Calculated properties

alpha-quartz SiO2(0001) bearing 9.7 geminal silanol groups per square nanometer, C atom (bonded to H, O and 2 C) of intact adsorbed AlMe2(OiPr), coverage 0.70 per nm² / r²SCAN on r²SCAN+rVV10 geometries / Bader charge of C (ground state): 0.55 e / Bader charge of C (with the core hole, counting its charge): -0.55 e / adsorbate's gain of Bader electrons with the core hole (which overstates the charge transfer): 0.07